Sn3Sr [R-3m] / r2SCAN+rVV10 / heat of formation: -0.4 eV per atom
PdNbGe [Pnma] / r2SCAN / heat of formation: -0.5 eV per atom
CuYTe2 [P2/m] / HSE06 / heat of formation: -1.1 eV per atom
Zn3Rb2S4 [Ibam] / HSE06 / heat of formation: -1.1 eV per atom